[r2SCAN] Ba1 Ce2 O2 Te2 (space group I4/mmm, no. 139): enthalpy of formation = -2.85 eV per atom
[r2SCANh] Ba1 S5 Se1 Sr1 Zr2 (space group Pmc2₁, no. 26): enthalpy of formation = -2.10 eV per atom
[r2SCAN+rVV10] Ag1 In1 Se4 Sn1 (space group I4̄, no. 82): enthalpy of formation = -0.46 eV per atom
[r2SCAN+rVV10] Bi4 Na9 Tl3 (space group Pm3̄m, no. 221): enthalpy of formation = -0.40 eV per atom
[r2SCAN] Si4 Ti3 V1 (space group Pm, no. 6): enthalpy of formation = -0.69 eV per atom
[r2SCAN+U] Be1 Cu1 F4 (space group C2/c, no. 15): enthalpy of formation = -2.67 eV per atom
[r2SCAN] TaVP4 (space group Pmc21): enthalpy of formation = -0.61 eV per atom
[PBEsol] C3 Sc1 W2 (space group P6̄m2, no. 187): enthalpy of formation = -0.35 eV per atom